At the DFT-LDA level, an antiparallel bilayer of MoS2 in AbA AcA stacking (sites lettered from the bottom, anions in capitals) (remark: not checked against measurements) shows an energy relative to AbA BaB stacking of 68.55 meV per unit cell and an interlayer spacing between the facing atomic planes of 3.610 Å.

At the r2SCAN+rVV10 level, a bilayer of WSSe (S-W-Se from the bottom) on MoSe2 in AbA AcA stacking (sites lettered from the bottom, anions in capitals, strained to a common lattice) (remark: not checked against measurements) shows an energy relative to AbA BaB stacking of 71.08 meV per unit cell, an interlayer spacing between the facing atomic planes of 3.770 Å and an electrostatic potential step (vacuum above minus below) of 680.9 mV.

At the rev-vdW-DF2 level, a bilayer of WSSe (S-W-Se from the bottom) on WSSe (Se-W-S from the bottom) in AbA CbC stacking (sites lettered from the bottom, anions in capitals) (remark: not checked against measurements; sensitive to the choice of valence shells) shows an energy relative to AbA BaB stacking of 12.40 meV per unit cell and an interlayer spacing between the facing atomic planes of 3.056 Å.

At the r2SCAN+rVV10 level, a bilayer of MoSSe (S-Mo-Se from the bottom) on MoSSe (Se-Mo-S from the bottom) in AbA CbC stacking (sites lettered from the bottom, anions in capitals) (remark: not checked against measurements) shows an energy relative to AbA BaB stacking of 9.29 meV per unit cell, an interlayer spacing between the facing atomic planes of 3.107 Å, an interlayer shear mode of rigid layers of 16.4 cm-1 and an interlayer breathing mode of rigid layers of 29.9 cm-1.

At the rev-vdW-DF2 level, a Janus S–Mo–Te monolayer (H-MoSTe) placed S face down on single-layer WSe2 with the AbA CbC stacking pattern (sites lettered from the bottom, anions in capitals, strained to a common lattice) (remark: not checked against measurements; sensitive to the choice of valence shells) shows an energy relative to AbA BaB stacking of 10.01 meV per unit cell and an interlayer spacing between the facing atomic planes of 3.067 Å.

According to optB86b-vdW, an antiparallel bilayer of MoSe2 in AbA CbC stacking (sites lettered from the bottom, anions in capitals) (remark: not checked against measurements; sensitive to the choice of valence shells) has an energy relative to AbA BaB stacking of 22.31 meV per unit cell and an interlayer spacing between the facing atomic planes of 3.261 Å.

According to HSE06-D3(BJ) on r2SCAN+rVV10 geometries, a bilayer of WSSe (S-W-Se from the bottom) on WSe2 in AbA AcA stacking (sites lettered from the bottom, anions in capitals, strained to a common lattice) (remark: not checked against measurements; sensitive to the layer spacing, which this method didn't relax) has an energy relative to AbA BaB stacking of 132.86 meV per unit cell.

At the rev-vdW-DF2 level, an H-type WSe2/MoSe2 heterobilayer with AbA/CbC stacking (bottom/top) (sites lettered from the bottom, anions in capitals, strained to a common lattice) (remark: not checked against measurements; sensitive to the choice of valence shells) shows an energy relative to AbA BaB stacking of 24.96 meV per unit cell and an interlayer spacing between the facing atomic planes of 3.271 Å.

According to DFT-LDA, a bilayer of WSSe (Se-W-S from the bottom) on MoSSe (S-Mo-Se from the bottom) midway between AbA BaB and AbA CbC stacking (sites lettered from the bottom, anions in capitals, strained to a common lattice) (remark: not checked against measurements) has an energy relative to AbA BaB stacking of 34.35 meV per unit cell, an interlayer spacing between the facing atomic planes of 3.297 Å and an electrostatic potential step (vacuum above minus below) of 53.8 mV.